With ωB97M-V//ωB97X-D3(BJ), we obtain for the gas-phase dissociative electron attachment e⁻ + GaMe2(OEt) → GaMe(OEt)⁻ + CH3 (remark: not checked against measurements) a thermochemical threshold energy at 0 K of 1.71 eV. Calculations on the gas-phase ion-pair formation e⁻ + MoO2Cl2(OMe2) → MoOCl2(OMe2)⁺ + O⁻ + e⁻ with B2GP-PLYP-D3(BJ)//ωB97X-D3(BJ) (remark: not checked against measurements) yield a thermochemical threshold energy at 0 K of 11.92 eV. Calculations on the dissociative attachment of a free electron to CFClBr (gas phase, products CClBr⁻ and F) with PBE0-D3(BJ)//ωB97X-D3(BJ) (remark: not checked against measurements) yield a thermochemical threshold energy at 0 K of 2.49 eV. With B2GP-PLYP-D3(BJ)//ωB97X-D3(BJ), we obtain for the reaction ZrClI(g) + e⁻ → ZrI(g) + Cl⁻(g) (remark: not checked against measurements; a ground state's spin is unsure) a thermochemical threshold energy at 0 K of 1.87 eV.